First-principles data

With ωB97X, we obtain for Rb$_{2}$K$_{2}$Na$_{4}$SeS$_{3}$ in #107 (remark: doubtful: it includes the strain energy of another functional's geometry) an excess enthalpy over a mechanical mixture of P4mm RbKNa$_{2}$Se$_{2}$ and P4mm RbKNa$_{2}$S$_{2}$ of 4.843 meV per atom.

With HSE06 hybrid DFT, we obtain for RbKNa2SeS in Imm2 (remark: doubtful: it includes the strain energy of another functional's geometry) an excess enthalpy over a mechanical mixture of P4mm RbKNa$_{2}$Se$_{2}$ and P4mm RbKNa$_{2}$S$_{2}$ of 4.170 meV per atom.